Calculated properties

We ran PBEsol on a SrPtIn(001) slab (space group P2$_1$3) (10.5 Å thick) and found that its mean density of states in a window of roughly ±0.2 eV centred on E$_F$ is 0.494 states/eV per atom.